Relaxed structures from a DFT study of a recoiling Al atom in AlN (P63mc); wurtzite structure, bonded to 4 N, 192-atom cell at 0 K, 59° from pointing at a bonded neighbour, on a line that passes 0.5 Å from the N atom 3.6 Å ahead

They can include metastable forms, forms that only their symmetry keeps from distorting, and reference structures, such as a clean host or a free molecule. Many lattices were held, and may come from another functional. Learned potentials proposed many of the starting structures, and made any amorphous part.

A supercell after a recoil (96 Al and 96 N atoms), relaxed in r2SCAN:
192
Lattice="4.6548 8.0624 -9.9511 -4.6548 -8.0624 -9.9511 -4.6548 13.4373 0" pbc="T T T"
N 0.209 1.886 -18.057
N -1.373 4.596 -18.05
N -2.916 7.27 -18.01
N -4.45 9.964 -18.006
Al -1.327 1.013 -17.417
Al -2.89 3.694 -17.419
Al 0.188 3.691 -17.37
Al -1.349 6.366 -17.421
Al -2.909 9.058 -17.408
Al -4.464 11.752 -17.412
N -0.016 3.572 -15.591
N -6.01 9.085 -15.56
N -1.346 0.95 -15.53
N -2.982 3.69 -15.528
N -4.484 6.371 -15.531
N -1.375 6.379 -15.531
N -2.921 9.056 -15.518
N -4.462 11.732 -15.522
N -1.372 11.741 -15.516
N -2.931 14.383 -15.53
Al -1.359 -0.811 -14.955
Al -2.831 1.908 -14.965
Al -1.339 4.573 -14.952
Al -5.991 7.327 -14.965
Al 0.201 1.923 -14.95
Al -4.471 4.595 -14.926
Al 0.22 7.24 -14.945
Al -2.902 7.265 -14.939
Al -4.463 9.958 -14.94
Al -1.369 9.953 -14.923
Al -2.924 12.631 -14.924
N -2.923 -3.479 -13.073
N -4.483 -0.78 -13.079
N -1.374 -0.801 -13.053
N -2.935 1.903 -13.065
N -6.029 7.255 -13.069
N 0.183 1.883 -13.036
N -4.462 4.598 -13.038
N -1.379 4.595 -13.042
N -2.923 7.279 -13.04
N 0.167 7.286 -13.031
N -4.478 9.951 -13.038
N -1.377 9.962 -13.021
N -2.921 12.64 -13.021
N 0.179 12.628 -13.036
N -1.351 15.318 -13.038
N 1.763 4.594 -12.694
Al -2.919 -1.687 -12.47
Al -4.462 0.998 -12.486
Al -1.364 0.996 -12.47
Al -2.892 3.694 -12.454
Al 0.206 3.703 -12.498
Al -7.58 6.373 -12.496
Al -4.456 6.395 -12.451
Al -1.364 6.375 -12.455
Al 1.715 6.373 -12.475
Al -6.033 9.064 -12.463
Al -2.926 14.444 -12.45
Al -1.391 17.11 -12.471
Al -5.935 3.739 -12.374
Al -2.922 9.064 -12.442
Al 0.179 9.061 -12.449
Al -4.477 11.748 -12.45
Al -1.374 11.745 -12.435
Al 0.173 14.406 -12.448
N -4.471 -4.381 -10.595
N -6.019 -1.689 -10.582
N -2.928 -1.685 -10.585
N -4.492 1.01 -10.602
N -1.388 0.988 -10.572
N -2.938 3.685 -10.559
N 0.133 3.671 -10.555
N -7.575 6.338 -10.62
N -4.468 6.372 -10.563
N -6.034 9.053 -10.573
N 3.303 9.075 -10.574
N 1.741 11.753 -10.569
N 0.203 14.42 -10.553
N -1.279 17.102 -10.564
N -6.023 3.685 -10.537
N -1.382 6.384 -10.548
N 1.744 6.444 -10.542
N -2.926 9.068 -10.534
N 0.181 9.08 -10.537
N -4.474 11.748 -10.547
N -1.373 11.751 -10.522
N -2.916 14.443 -10.54
Al 1.743 4.588 -10.169
Al -4.459 -6.162 -9.98
Al -6.012 -3.483 -9.972
Al -2.937 -3.475 -9.973
Al -4.471 -0.795 -9.973
Al -1.383 -0.795 -9.969
Al -2.926 1.893 -9.974
Al 0.158 1.905 -9.993
Al -1.375 4.584 -9.974
Al -6.033 7.255 -9.993
Al -2.925 7.276 -9.952
Al 0.183 7.271 -9.98
Al -4.492 9.955 -9.966
Al -1.371 9.956 -9.954
Al 1.756 9.967 -9.979
Al 0.196 12.636 -9.959
Al -2.93 12.654 -9.964
Al -1.343 15.333 -9.981
Al -6.008 1.89 -9.929
Al -7.576 4.587 -9.935
Al -4.458 4.593 -9.939
Al 3.274 7.298 -9.942
Al 1.749 15.305 -9.941
Al 0.197 18.015 -9.928
N 1.747 4.578 -8.159
N -2.943 -3.471 -8.11
N -4.478 -0.788 -8.096
N -1.358 -0.794 -8.079
N -6.016 1.893 -8.056
N -2.93 1.889 -8.076
N 0.16 1.908 -8.096
N -7.568 4.572 -8.063
N -4.474 4.583 -8.057
N -1.39 4.599 -8.072
N -6.038 7.23 -8.125
N 0.181 7.256 -8.083
N 3.304 7.278 -8.06
N -4.495 9.962 -8.063
N 1.77 9.967 -8.085
N 0.18 12.639 -8.052
N -1.346 15.341 -8.088
N -2.938 7.295 -8.039
N -1.359 9.948 -8.015
N -2.925 12.664 -8.026
Al 0.25 9.035 -7.551
Al -2.926 14.507 -7.564
Al -4.466 0.977 -7.451
Al -1.377 0.993 -7.483
Al -6.02 3.682 -7.455
Al -2.923 3.68 -7.476
Al 0.191 3.715 -7.544
Al -7.578 6.371 -7.467
Al -4.497 6.38 -7.462
Al -1.378 6.384 -7.489
Al 1.749 6.351 -7.531
Al -6.101 9.022 -7.504
Al -2.955 9.082 -7.478
Al -4.493 11.745 -7.509
Al -1.368 11.756 -7.509
Al 0.192 14.44 -7.48
Al -1.371 17.144 -7.522
Al -2.927 -1.706 -7.417
N -6.037 8.857 -5.714
N -2.914 14.588 -5.657
N -2.895 -1.502 -5.626
N -4.492 1.017 -5.564
N -1.328 1.032 -5.587
N -2.916 3.677 -5.582
N 0.181 3.739 -5.626
N -4.458 6.344 -5.566
N -1.382 6.416 -5.587
N 1.752 6.351 -5.618
N 0.32 8.998 -5.65
N -2.919 9.189 -5.505
N -4.396 11.716 -5.525
N -1.449 11.721 -5.535
Al -4.794 9.879 -5.162
Al -1.162 9.858 -5.224
Al -2.934 12.874 -5.216
Al -1.413 -0.769 -4.985
Al -2.923 1.877 -5
Al 0.161 1.975 -5.026
Al -4.469 4.562 -4.985
Al -1.38 4.601 -5.022
Al 1.744 4.586 -5.021
Al -6.058 7.227 -4.996
Al 0.22 7.226 -5.025
Al -2.947 7.283 -4.985
Al -2.947 10.825 -4.121
N -4.384 10.013 -3.175
N -1.454 10.011 -3.197
N -2.922 12.537 -3.204
N -1.375 -0.757 -3.09
N -2.923 1.898 -3.096
N 0.195 1.891 -3.131
N -1.366 4.577 -3.122
N -2.924 7.248 -3.092
Al -1.375 1.023 -2.512
Al -2.918 3.683 -2.512
Al 0.188 3.688 -2.525
Al -1.358 6.353 -2.517
Al -2.924 8.95 -2.413
Al -4.585 11.8 -2.416
N -2.9 9.056 -0.58
N -4.468 11.749 -0.582
